gas-phase elimination of atomic oxygen from ZrOF⁺ yielding ZrF⁺ by ωB97M-V//ωB97X-D3(BJ) (remark: not checked against measurements) -> E_diss at 0 K 7.19 eV
aqueous-phase scission of the silicon–oxygen bond in Si(OSiH3)F2-OSiH3 (a molecular model for SiO2) by HF, explicit solvation by 6 further H2O, 1 mol dm⁻³ etchant, by an associative mechanism by LC-ωPBE-D3(BJ)/SMD//B3LYP-D4 (remark: this method missed its lab check) -> ΔG_RC relative to isolated reactants (T = 25 °C) 38.1 kJ mol⁻¹, G_rel of the 1st TS (forming Si–F bond, 25 °C, zero at separated reactants) 43.0 kJ mol⁻¹, ΔG of the first intermediate (adduct) vs. separated reactants at 25 °C 13.3 kJ mol⁻¹, ΔG‡(TS2) with respect to the separated reactants for Si–O bond formation at 25 °C 43.7 kJ mol⁻¹, Gibbs energy ΔG of the 2nd intermediate (addition complex) relative to the infinitely separated reactants at 25 °C 35.9 kJ mol⁻¹, Gibbs free energy of TS3 (H transfer) relative to the separated reactants at 25 °C 45.8 kJ mol⁻¹
Nb (niobium) [Im-3m], Fe substituting for Nb at the (112) coherent twin boundary, translated along the interface relative to the ideal geometry by PBEsol on r²SCAN geometries (remark: not checked against measurements; this method finds another magnetic state) -> segregation energy at the site closest to the fault plane (negative = bound) 0.115 eV
amorphous multicomponent oxide with In, Ga and Zn cations in a mole ratio of 4:2:3, Zn atom (bonded to 4 O at 1.92 to 2.11 Å), pristine, quenched model 6 by LAK on r²SCAN geometries (remark: such values missed their lab check; a learned potential made the glass) -> ⁶⁷Zn quadrupole coupling constant (C_Q) 52.8 MHz
N vacancy near the pseudomorphic Al0.25Ga0.75N/GaN(0001) interface, 3.6 Å into the GaN from interface 2, the N face, (000-1), of GaN against Al0.25Ga0.75N, at a site bonded to 4 Ga, Fermi level at the VBM of GaN, against N2 molecules by r2SCAN (remark: one site in one model; not checked against measurements) -> defect formation energy in charge state +3 2.01 eV, defect formation energy in charge state +2 1.95 eV, defect formation energy in charge state +1 1.84 eV, defect formation energy in charge state 0 4.25 eV, defect formation energy in charge state -1 6.82 eV
substitutional Ti at a top-layer Al site of the Al/Rh-terminated RhAl(110) surface by rev-vdW-DF2 -> Ti height above the topmost atoms of the clean surface -0.04 Å, Ti off-centering distance 0.04 Å, Ti–Rh nearest-neighbour distance 2.60 Å, Ti–Al nearest-neighbour distance 3.01 Å, Bader net atomic charge Q(Ti) 1.30 e, maximum host-atom displacement 0.07 Å
the reaction MoO* → Mo* + O* on Mo(111) by optB88-vdW//rev-vdW-DF2 (remark: this method puts whole depositions too far uphill) -> ΔE_r (each adsorbed species calculated separately) 0.21 eV
gaseous PtMe⁻, singlet, anion of: methylplatinum by ωB97X-D3(BJ) -> distance between the platinum and carbon atoms 1.961 Å
P21/c Hf0.5Zr0.5O2 with 3.12% of the cations replaced by Zn, charge-balanced by O vacancies at 1.56% site concentration, in-plane lattice fixed to the polar phase's (111) plane at 0% biaxial strain, most stable orientation of this phase, one Zr16Hf15ZnO63 special quasirandom structure by r²SCAN+rVV10 (remark: the monoclinic phase is strongly distorted) -> Bader charge of Zn (average) 1.37 e, Bader charge of Hf (average) 2.73 e, Bader charge of Zr (average) 2.69 e, Bader charge of O (average) -1.35 e
Pd (palladium) [Fm-3m], one sulfur atom captured by a single vacancy, S coordinated by 8 Pd by r2SCAN (remark: run without spin, though r2SCAN would give the crystal moments; rough, from a coarse k-mesh) -> relaxation volume ΔV_rel 2.0 Å3
amorphous InGaZnO4 (a-InGaZnO4), O atom (bonded to 3 In and 1 Ga; 3.60 Å from the defect) at interstitial H (charge -1; as a hydroxyl; nearest metals Ga at 2.4 Å, Zn at 2.7 Å, In at 2.7 Å, Ga at 2.9 Å and Ga at 3.0 Å) by r2SCAN (remark: not checked against measurements; a learned potential made the glass; metals trap two of the electrons, and in HSE06 such forms are almost never as stable as charge +1; includes a lasting rearrangement of the glass; without the cell's charged background, about 0.2 eV higher per unit of positive charge; with the core hole its sign may differ) -> initial-state contribution to the O 1s binding energy shift from the average over O atoms in the defect-free film 0.12 eV, initial-state ΔBE(O 1s) vs. the same atom without the defect -0.07 eV
single Sr adatom on a free-standing pristine GaS monolayer, at the site where it adsorbs by r²SCAN+rVV10 -> QTAIM charge of Sr 1.57 e, Hirshfeld magnetic moment of Sr 0.00 μ_B, total magnetic moment 0 μ_B, shortest strontium–sulfur distance 2.71 Å
O vacancy with 2 added H atoms near the amorphous Al2O3/amorphous SiO2 interface, 1.2 Å from interface 1 on the amorphous Al2O3 side by HSE06 (remark: one site in one model; the passivant doesn't stay bonded at the defect; includes a wider rearrangement of the stack; an unsure charge correction; this method missed its lab check) -> (+4/+2) charge transition level above the VBM of amorphous Al2O3 2.47 eV
gas-phase dissociative electron attachment e⁻ + SnEt2Cl → SnEt2⁻ + Cl by r²SCAN-D4//ωB97X-D3(BJ) (remark: not checked against measurements) -> E_th (thermochemical, 0 K) 2.30 eV
GeO2 (germanium dioxide) [P42/mnm], glide by [100] on the (001) slip plane, interlayer distance across the slip plane: 1.44 Å by r2SCAN -> Burgers vector magnitude of the slip 4.412 Å
formation of CH3CH2O* and H* from CH3CH2OH* on the Ru(0001) slab with EtCp preadsorbed at a surface density of 1.9 nm⁻², surface cell area 1.59 nm² by RPBE//rev-vdW-DF2 -> activation barrier for the back reaction starting from separately adsorbed products 1.32 eV
Ni vacancy on Ni/Si-terminated δ-Ni2Si(001), most stable termination, unreconstructed by PBEsol + transition-state theory with r²SCAN vibrations (remark: the same calculation in r2SCAN missed its lab check on pure metals' adatoms; a lower path may exist; a lower form of the defect may exist; this ideal face wouldn't be stable in equilibrium) -> log10 of the defect diffusivity perpendicular to [010] in cm²/s at 300 °C -14.5, decimal logarithm of the thickness-weighted surface mass diffusivity δD in cm³/s at 100 °C, across [010], in the stoichiometric crystal -37.2, decimal logarithm of the thickness-weighted surface mass diffusivity δD in cm³/s at 300 °C, across [010], in the stoichiometric crystal -26.9, decimal logarithm of the thickness-weighted surface mass diffusivity δD in cm³/s at 400 °C, across [010], in the stoichiometric crystal -24.1
aqueous cleavage of the Si-Si bond of SiH3-SiH3 (a cluster model of silicon) by water, direct pathway with no adduct intermediate, in pure water, 3 extra water molecules treated explicitly by B3LYP-D4/C-PCM (remark: this method missed its lab check) -> Gibbs energy change at 25 °C on going from the structure at the foot of the ωB97M-V barrier to the one at its top 146.6 kJ mol⁻¹
the reactant complex of the gas-phase reaction MoOCl4 + Si(OH)2(OSiH3)2 → MoO(OSi(OH)(OSiH3)2)Cl3 + HCl, singlet; second reactant: a molecular model of a geminal silanol; surface modeled: silica by r²SCAN-D4//ωB97X-D3(BJ) (remark: not checked against measurements) -> relative enthalpy ΔH at 298 K (isolated reactants taken as zero) -62.8 kJ mol⁻¹
F on Se's site in free-standing monolayer 1T-PtSe2 by HSE06 (remark: a hybrid suits the metal reservoir poorly; not checked against measurements) -> defect formation energy in the neutral charge state, with chemical potentials set by F2 gas and solid Se -0.50 eV
amorphous multicomponent oxide with In, Ga and Zn cations in a mole ratio of 2:1:1, O atom (bonded to 2 In, 1 Ga and 1 Zn; 3.35 Å from the defect) at interstitial H (charge +1; as a hydroxyl; nearest metals In at 2.6 Å, In at 2.8 Å, Ga at 2.8 Å, In at 2.9 Å and Ga at 3.1 Å) by LAK on r²SCAN geometries (remark: such values missed their lab check; a learned potential made the glass) -> ¹⁷O quadrupole coupling C_Q (eQV_zz/h) 3.70 MHz
O vacancy–F complex near the amorphous Al2O3/bixbyite In2O3(001) interface, 4.7 Å from interface 1, on the bixbyite In2O3 side by HISS (remark: one site in one model; not checked against measurements) -> detachment energy of fluorine as a free atom, with the charge state staying at +1 6.09 eV, E_b(F) (isolated-atom reference, E_F = E_V of bixbyite In2O3, positive if bound) 2.78 eV, energy released on binding a free F atom with the Fermi level in the middle of the band gap of bixbyite In2O3 4.55 eV, energy cost of removing the bound F as a free atom with E_F at the conduction band edge of bixbyite-phase In2O3 5.93 eV
amorphous HfO2 with 6.7 OH/nm², reaction C6H9* + H* → BuCCH at a full inhibitor layer of 1-hexyne (bound by BuCCH + OH* → C6H9* + H2O; 5.0 per nm²), 1.19 nm² supercell by ωB97M-V//r²SCAN+rVV10 (remark: r2SCAN+rVV10 missed its lab check on layers' densities and losses; one patch of a glass that a learned potential made; the reference surface relaxed to a lower form) -> ΔE‡ 0.95 eV, reaction energy excluding product desorption 0.05 eV, ΔE_rxn (separated products) 0.65 eV, energy required to desorb the gaseous product 0.60 eV
the gas-phase reaction CH2ICHO → CH2CHO + I by r²SCAN-D4//PBE0-D3(BJ) -> reaction enthalpy Δ_rH at T = 298 K 177.2 kJ mol⁻¹
m-phase Hf0.5Zr0.5O2 (P21/c) with a carbon content of 12.5% of all cations, zero stress, one Hf14Zr14C4O64 special quasirandom structure (SQS) by PBEsol (remark: not checked against measurements) -> mean optical dielectric constant 4.73
wurtzite AlN alloyed with Ca and Ti at 8.33% and 8.33% of the cation sites, respectively, zero stress, single Al40Ca4Ti4N48 SQS, monodomain state by r²SCAN+rVV10 (remark: not checked against measurements) -> elastic stiffness C11 338 GPa, elastic stiffness C12 141 GPa, elastic stiffness C13 118 GPa, elastic stiffness C33 298 GPa, elastic stiffness C44 103 GPa
reaction HfH⁺(g) → Hf⁺(g) + H(g) by ωB97M-V//ωB97X-D3(BJ) (remark: not checked against measurements; includes a large, rough spin-orbit shift; spin-contaminated; an atom's spin-orbit lowering may be too small) -> E_diss at 0 K 2.44 eV
Si(111) with singly terminated top-layer atoms (5.2 per nm² carrying Cl instead of H, any others keeping H), recoil ejection of SiCl from the surface, recoil: 8.998 eV to whole SiCl, direction: outward normal, Si-Si bonds to surface: 3, depth of group's Si below highest atom: 2.07 Å, cell: 1.15 nm², temperature: 0 K, one trajectory by r²SCAN molecular dynamics -> perpendicular kinetic energy E_⊥ of SiCl at 9.94 fs 8.10 eV, perpendicular kinetic energy E_⊥ of SiCl at 20.82 fs 6.01 eV, perpendicular kinetic energy E_⊥ of SiCl at 35.24 fs 3.54 eV, perpendicular kinetic energy E_⊥ of SiCl at 50.64 fs 2.28 eV, perpendicular kinetic energy E_⊥ of SiCl at 72.64 fs 1.42 eV, perpendicular kinetic energy E_⊥ of SiCl at 99.04 fs 0.94 eV
Ta(CH3)(NH2)Cl2* → Ta(NH2)Cl2* + CH3* on the N-terminated ε-TaN(10-11) surface by rev-vdW-DF2 (remark: this method missed its lab check; the barrier may be too low, as DFT didn't follow the whole path) -> activation barrier relative to the adsorbed reactant 0.58 eV
α-cristobalite SiO2(101) slab with single (Q3) silanols at a coverage of 4.9 nm⁻², Cl atom (in Cl2H2NZr; bonded to Zr; one of 2 alike) of the adsorbed product of the step O-ZrCl3* + NH3 → O-ZrCl2(NH2)* + HCl (earlier: ZrCl4 binds at O-H and loses Cl as HCl), adsorbed at a surface density of 0.61 × 10¹⁴ per cm² by r²SCAN on r²SCAN+rVV10 geometries (remark: the product may have lower forms) -> ground-state Bader charge of Cl -0.61 e, q_Bader(Cl) with the core hole (hole charge included) 0.10 e, increase in the adsorbate's Bader electron population with the core hole (an overestimate of the charge transfer) 0.16, spread of the Cl 2p3/2 initial-state shifts across like atoms (highest minus lowest) 0.14 eV
Si dangling bond back-bonded to three N atoms near the interface of Si3N4 on the polar faces of Al0.25Ga0.75N, 5.1 Å into the amorphous Si3N4 from interface 2, the N face, (000-1), of Al0.25Ga0.75N against Si3N4, total charge 0, reaction: Si-H + HF → Si-F + H2 by r²SCAN + transition-state theory with a kT/h prefactor (remark: one path at one site in one model; not checked against measurements) -> log₁₀ of the forward reaction rate (s⁻¹) including zero-point energy at 125 °C -6.7, log₁₀ of the forward reaction rate (s⁻¹) including zero-point energy at 400 °C 1.5, log10 of the ZPE-corrected reverse rate constant in s⁻¹ at 125 °C 5.1, log10 of the ZPE-corrected reverse rate constant in s⁻¹ at 400 °C 8.5
SrNb4O6 [P4/mmm], r²SCAN geometry by r²SCAN + SOC -> ρ₀λ product along a (constant mean free path approximation) 17.9 ×10⁻¹⁶ Ω m², product of bulk resistivity and electron mean free path for current along c, with constant mean free path 522 ×10⁻¹⁶ Ω m², constant-mean-free-path ρλ (harmonic mean over the three principal axes) 26.4 ×10⁻¹⁶ Ω m²